{"formula": "α-PbO2-type GeO2", "sg": "Pbcn", "case": "(001) surface, 4.8 Å film", "xc": "PBEsol", "electron affinity (EA) [eV]": 4.89}
{"formula": "PbZnSSe", "sg": "P63mc", "case": "(10-10) surface, 3.4 Å film", "xc": "PBE", "electron affinity (EA) [eV]": 3.82}
{"formula": "rhombohedral Pb4SnSe4Te", "sg": "R3m", "case": "(11-20)-oriented surface, thickness t = 8.7 Å", "xc": "PBE", "electron affinity (EA) [eV]": 3.72}
{"formula": "β-BaCu2S2", "case": "(100)-oriented surface, thickness t = 3.9 Å", "xc": "rSCAN", "electron affinity (EA) [eV]": 1.64}
{"formula": "CuPt-ordered InAlP2", "case": "(11-20)-oriented surface, thickness t = 8.0 Å", "xc": "LDA", "electron affinity (EA) [eV]": 4.25}
{"formula": "chalcopyrite copper indium sulfide", "sg": "I-42d", "case": "(110)-oriented surface, thickness t = 3.9 Å", "xc": "PBE", "electron affinity (EA) [eV]": 4.05, "observed": "CuInS2 (chalcopyrite, I-42d): electron affinity 4.04 eV"}
{"formula": "ZnZrO3", "sg": "R3c", "case": "(11-20) surface, 10.6 Å film", "xc": "PBEsol", "electron affinity (EA) [eV]": 3.69}
{"formula": "B1 silver chloride", "case": "(001)-oriented surface, thickness t = 5.4 Å", "xc": "PBE0@PBE", "electron affinity (EA) [eV]": 3.62, "observed": "AgCl (Fm-3m): electron affinity 3 eV"}
{"formula": "Ca4P2O", "sg": "I4/mmm", "case": "(100) surface, 4.5 Å film", "xc": "HSE06", "electron affinity (EA) [eV]": 1.80}
{"formula": "HfTiSiGeTe8", "case": "free-standing 2D crystal", "xc": "PBE", "remark": "doubtful", "electron affinity (EA) [eV]": 4.11}
{"formula": "HfO2", "sg": "P-3m1", "case": "sheet, 1 layer", "xc": "HSE06@PBE", "electron affinity (EA) [eV]": 2.41, "observed": "HfO2 (phase not stated): electron affinity 2.5 eV"}
{"formula": "monoclinic SnGeSe2", "sg": "P21/m", "case": "free-standing 2D crystal, 4-layer slab", "xc": "HSE06@PBE", "electron affinity (EA) [eV]": 3.89}
{"formula": "trigonal WSSe", "sg": "P-3m1", "case": "free-standing 2D crystal, 1L nanosheet", "xc": "vdW-DF-cx", "remark": "doubtful", "electron affinity (EA) [eV]": 3.39}
{"formula": "orthorhombic PbCdS2 (lead cadmium sulfide)", "sg": "Pmn21", "case": "(100)-oriented surface, thickness t = 5.8 Å", "xc": "PBEsol", "electron affinity (EA) [eV]": 4.25}
{"formula": "trigonal potassium hexafluoroplatinate(IV)", "sg": "P-3m1", "case": "(10-10)-oriented surface, thickness t = 15.3 Å", "xc": "PBE", "electron affinity (EA) [eV]": 3.37}
{"formula": "Cu2O", "sg": "Pn-3m", "case": "(111) surface, 9.8 Å film", "xc": "PBE", "electron affinity (EA) [eV]": 4.26, "observed": "Cu2O (cuprite, Pn-3m): electron affinity 3.1 eV (300 K, approximate)"}
{"formula": "MoSSe", "sg": "Pm", "case": "sheet, 2 layers", "xc": "PBE+rVV10L", "remark": "doubtful", "electron affinity (EA) [eV]": 4.34}
{"formula": "rhombohedral AlBSb2", "sg": "R3m", "case": "(11-20)-oriented surface, thickness t = 8.0 Å", "xc": "r²SCAN+rVV10", "electron affinity (EA) [eV]": 4.40}
{"formula": "rhombohedral SiGe", "sg": "R-3m", "case": "(10-10)-oriented surface, H-terminated 6.9 Å slab", "xc": "HSE06@PBE", "electron affinity (EA) [eV]": 3.09}
{"formula": "BaMg2Sb2", "sg": "P-3m1", "case": "(10-11) surface, 7.4 Å film", "xc": "PBE", "electron affinity (EA) [eV]": 3.55}
{"formula": "fergusonite YNbO4", "sg": "C2/c", "case": "(010) surface, 5.5 Å film", "xc": "PBE", "electron affinity (EA) [eV]": 3.09}
{"formula": "wurtzite CdTe", "sg": "P63mc", "case": "(10-10) surface, 7.9 Å film", "xc": "PBE0@PBE", "electron affinity (EA) [eV]": 3.37, "observed": "CdTe (F-43m): electron affinity 4.5 eV (300 K)"}
{"formula": "KTiS2", "sg": "R-3m", "case": "(11-20) surface, 3.7 Å film", "xc": "PBEsol", "electron affinity (EA) [eV]": 3.15}
{"formula": "monoclinic Nb2CO2Se", "sg": "P21", "case": "(100)-oriented surface, thickness t = 16.3 Å", "xc": "HSE06@PBE", "electron affinity (EA) [eV]": 5.40}